atomic Cu adsorbed on Al-terminated θ-CuAl2(001) precovered with 10.9 Al per nm², 1.46 nm² surface supercell by rev-vdW-DF2 → closest Cu(ads)–Al(surf) contact 2.48 Å